r²SCAN run on Cs3NiFeO4 (Cmcm) finished: max. atomic spin moment ms = 2.780 μB